In3AlAs4 (P3m1); PET-OMAD-S (machine-learned potential) (remark: without LO-TO splitting); maximum zone-center phonon frequency (no LO-TO splitting) 339 cm^-1